DFT results

At the r2SCAN level, a Ga atom (bonded to 5 O; 2.59 Å from the defect) at interstitial H (charge -1; as a hydroxyl; nearest metals Ga at 2.4 Å, Ga at 2.5 Å, Ga at 2.6 Å, Ga at 2.6 Å and Ga at 2.9 Å) in amorphous Ga₂O₃ (a-Ga₂O₃) (remark: such values missed their lab check; a learned potential made the glass; metals trap two of the electrons; includes a lasting rearrangement of the glass) shows a C_Q (e²qQ/h) of ⁷¹Ga of 23.4 MHz and a η (EFG) of 0.18.
At the r2SCAN level, a Ga atom (bonded to 4 O; 3.61 Å from the defect) at interstitial H (charge -1; as a hydroxyl; nearest metals In at 2.6 Å, In at 2.6 Å, Zn at 2.8 Å, In at 2.9 Å and Zn at 3.1 Å) in amorphous indium gallium zinc oxide with an atomic ratio of In:Ga:Zn = 2:1:2 (remark: such values missed their lab check; a learned potential made the glass; it may ionize in a larger cell; metals trap two of the electrons, and in HSE06 such forms are almost never as stable as charge +1) shows a C_Q (e²qQ/h) of ⁷¹Ga of 29.6 MHz and a η (EFG) of 0.49.
At the HSE06 on r2SCAN geometries level, a Ga atom (bonded to 4 O; 2.90 Å from the defect) at an O vacancy holding two H (charge 0; as two H on metals; the missing O was bonded to 1 In and 2 Ga; nearest metals Ga at 1.6 Å, Ga at 2.1 Å, In at 2.4 Å, Ga at 3.2 Å and Ga at 3.6 Å) in amorphous In-Ga mixed oxide with a molar In-to-Ga ratio of 1:5 (remark: such values missed their lab check; a learned potential made the glass) shows a C_Q (e²qQ/h) of ⁷¹Ga of 23.4 MHz.
According to r2SCAN, a Ga atom (neighbours O at 1.84, 1.84 and 1.87 Å; H at 1.55 Å; nearest metal Ga at 2.78 Å; 1.55 Å from the defect) at an O vacancy holding two H (charge 0; as two H on metals; the missing O was bonded to 3 Ga; nearest metals Ga at 1.7 Å, Ga at 1.9 Å, Ga at 2.3 Å, Ga at 3.3 Å and Ga at 3.4 Å) in amorphous Ga-Zn mixed oxide with a molar Ga-to-Zn ratio of 5:1 (remark: such values missed their lab check; a learned potential made the glass) has a C_Q (e²qQ/h) of ⁷¹Ga of -27.5 MHz and a η (EFG) of 0.69.
According to LAK on r2SCAN geometries, a Ga atom (neighbours O at 1.85, 1.86 and 1.93 Å; H at 1.54 Å; nearest metal Ga at 3.03 Å; 1.54 Å from the defect) at an O vacancy holding one H (charge -1; as H on metal; the missing O was bonded to 1 Ga and 3 Zn; nearest metals Zn at 1.8 Å, Zn at 1.9 Å, Zn at 1.9 Å, Ga at 2.3 Å and Zn at 3.2 Å) in amorphous Ga-Zn mixed oxide with a molar Ga-to-Zn ratio of 1:2 (remark: such values missed their lab check; a learned potential made the glass; metals trap two of the electrons, and in HSE06 such forms are almost never as stable as charge +1) has a C_Q (e²qQ/h) of ⁷¹Ga of -21.5 MHz and a η (EFG) of 0.86.
At the HSE06 on r2SCAN geometries level, a Ga atom (bonded to 4 O; 3.23 Å from the defect) at interstitial H (charge -1; as H on metal; nearest metals In at 1.8 Å, Zn at 2.5 Å, Ga at 2.9 Å, In at 3.1 Å and Ga at 3.1 Å) in amorphous InGaZnO₄ quenched at 3 K/ps (remark: such values missed their lab check; a learned potential made the glass; usually not the lowest form at this charge; includes a lasting rearrangement of the glass) shows a C_Q (e²qQ/h) of ⁷¹Ga of -13.7 MHz.
At the r2SCAN level, a Ga atom (bonded to 4 O; 3.70 Å from the defect) at an O vacancy holding one H (charge -1; as H on metal; the missing O was bonded to 3 Ga; nearest metals Ga at 1.9 Å, Ga at 2.1 Å, Ga at 2.4 Å, Ga at 2.7 Å and Ga at 3.4 Å) in amorphous In-Ga mixed oxide with a molar In-to-Ga ratio of 1:2 (remark: such values missed their lab check; a learned potential made the glass; it may ionize in a larger cell; metals trap two of the electrons, and in HSE06 such forms are almost never as stable as charge +1) shows a C_Q (e²qQ/h) of ⁷¹Ga of -11.2 MHz and a η (EFG) of 0.39.
According to r2SCAN, a Ga atom (with a share of the trapped electrons; neighbours O at 1.83, 1.94 and 1.94 Å; nearest metal Ga at 2.41 Å; 3.44 Å from the defect) at interstitial H (charge -1; as a hydroxyl; nearest metals Ga at 2.3 Å, Zn at 2.6 Å, Zn at 2.7 Å, Ga at 2.7 Å and Ga at 3.4 Å) in amorphous Ga-Zn oxide (Ga:Zn = 1:5) (remark: such values missed their lab check; a learned potential made the glass; metals trap two of the electrons, and in HSE06 such forms are almost never as stable as charge +1) has a C_Q (e²qQ/h) of ⁷¹Ga of 27.9 MHz and a η (EFG) of 0.50.
According to HSE06 on r2SCAN geometries, a Ga atom (with a share of the trapped electrons; neighbours O at 1.85, 1.92 and 1.97 Å; nearest metal Ga at 2.37 Å; 1.68 Å from the defect) at an O vacancy (charge 0; the missing O was bonded to 3 Ga; nearest metals Ga at 1.6 Å, Ga at 1.7 Å, Zn at 3.4 Å, Zn at 3.4 Å and Ga at 3.5 Å) in amorphous Ga-Zn mixed oxide with a molar Ga-to-Zn ratio of 2:1 (remark: such values missed their lab check; a learned potential made the glass; includes a lasting rearrangement of the glass) has a C_Q (e²qQ/h) of ⁷¹Ga of -28.1 MHz and a η (EFG) of 0.06.
At the HSE06 on r2SCAN geometries level, a Ga atom (bonded to 4 O; 3.85 Å from the defect) at interstitial H (charge +1; as a hydroxyl; nearest metals Ga at 2.3 Å, Zn at 2.3 Å, Ga at 2.4 Å, Ga at 2.5 Å and In at 2.8 Å) in amorphous indium gallium zinc oxide with an atomic ratio of In:Ga:Zn = 1:4:1 (remark: such values missed their lab check; a learned potential made the glass; the sign means little, as η is near 1) shows a C_Q (e²qQ/h) of ⁷¹Ga of 17.9 MHz.
According to LAK on r2SCAN geometries, a Ga atom (neighbours O at 1.83, 1.89 and 1.93 Å; H at 1.55 Å; nearest metal Ga at 3.11 Å; 1.55 Å from the defect) at an O vacancy with one H 3.8 Å away (charge -1; as H on metal; the missing O was bonded to 3 Ga; the metals nearest to the vacant site are Ga at 1.4 Å, In at 2.1 Å, Zn at 2.4 Å, Ga at 3.3 Å and Ga at 3.4 Å) in amorphous indium gallium zinc oxide with an atomic ratio of In:Ga:Zn = 1:3:2 (remark: such values missed their lab check; a learned potential made the glass; metals trap two of the electrons, and in HSE06 such forms are almost never as stable as charge +1) has a C_Q (e²qQ/h) of ⁷¹Ga of -27.5 MHz and a η (EFG) of 0.38.
According to HSE06 on r2SCAN geometries, a Ga atom (bonded to 4 O at 1.81 to 1.91 Å) in amorphous indium gallium zinc oxide with an atomic ratio of In:Ga:Zn = 2:1:1 (defect-free quenched configuration #8) (remark: such values missed their lab check; a learned potential made the glass) has a C_Q (e²qQ/h) of ⁷¹Ga of -18.4 MHz.
According to HSE06 on r2SCAN geometries, a Ga atom (bonded to 4 O; 3.84 Å from the defect) at an O vacancy (charge +2; the missing O was bonded to 1 Ga and 3 Zn; nearest metals Ga at 2.2 Å, Zn at 2.7 Å, Zn at 2.8 Å, Zn at 2.8 Å and Zn at 3.1 Å) in amorphous Ga-Zn mixed oxide with a molar Ga-to-Zn ratio of 1:1 (remark: such values missed their lab check; a learned potential made the glass; includes a lasting rearrangement of the glass) has a C_Q (e²qQ/h) of ⁷¹Ga of 18.6 MHz.
According to LAK on r2SCAN geometries, a Ga atom (bonded to 4 O; to 5 O without the defect; 2.12 Å from the defect) at an O vacancy (charge +2; the missing O was bonded to 2 In and 1 Ga; nearest metals Ga at 2.1 Å, In at 2.2 Å, In at 2.3 Å, In at 3.1 Å and Zn at 3.4 Å) in amorphous indium gallium zinc oxide with an atomic ratio of In:Ga:Zn = 3:1:1 (remark: such values missed their lab check; a learned potential made the glass) has a C_Q (e²qQ/h) of ⁷¹Ga of 9.2 MHz.
At the HSE06 on r2SCAN geometries level, a Ga atom (bonded to 4 O at 1.83 to 1.89 Å) (the 3rd highest in coupling of 3 such) in amorphous indium gallium zinc oxide with an atomic ratio of In:Ga:Zn = 1:3:6 (defect-free quenched configuration #5) (remark: such values missed their lab check; a learned potential made the glass; the sign means little, as η is near 1) shows a C_Q (e²qQ/h) of ⁷¹Ga of -16.5 MHz.
According to HSE06 on r2SCAN geometries, a Ga atom (bonded to 4 O; 3.86 Å from the defect) at an O vacancy (charge 0; the missing O was bonded to 4 Zn; nearest metals Zn at 1.6 Å, Zn at 1.9 Å, Zn at 1.9 Å, Zn at 3.0 Å and In at 3.6 Å) in amorphous indium gallium zinc oxide with an atomic ratio of In:Ga:Zn = 1:1:4 (remark: such values missed their lab check; a learned potential made the glass) has a C_Q (e²qQ/h) of ⁷¹Ga of 16.2 MHz.